SrBe₂N₂ in I4/mcm, no. 140 by r2SCAN+rVV10, averaged at 300 K => average hole effective mass 2.35 m₀
SbAs in R3m, no. 160 by r2SCAN+rVV10, for the best-conducting or the mean polarisation => ħω_p of the lowest plasmon (most conductive polarisation or polarisation average) 17.28 eV
MgPd₂Be in P4/mmm, no. 123 by r2SCAN => E_f -0.61 eV atom⁻¹
Hf₂PdH₂ in I4/mmm, no. 139 by PBEsol => E_f -0.59 eV atom⁻¹
Ac4Rh3 in I-43d by r2SCAN => theoretical density 9.98 g cm⁻³, decomposition energy ΔEd (compound minus competing phases) 20 meV/atom, atomisation energy per atom 5.01 eV atom⁻¹, D(EF) 0.67 per eV per atom
Ba₃Ge₂O₄Te₃ in R3m, no. 160 by r2SCAN => theoretical density 4.74 g cm⁻³, decomposition energy ΔEd (compound minus competing phases) 111 meV/atom, atomisation energy per atom 4.56 eV atom⁻¹ [measured: density = 5.366 g/cm³ (trigonal, calculated from lattice parameters, X-ray)]
MgGa in Pm3̄m, no. 221 by r2SCAN => calculated bandgap energy 0.00 eV
Nb2NCl2 in R-3m by rev-vdW-DF2 => theoretical density 5.28 g cm⁻³, decomposition energy ΔEd (compound minus competing phases) 125 meV/atom, D(EF) 0.70 per eV per atom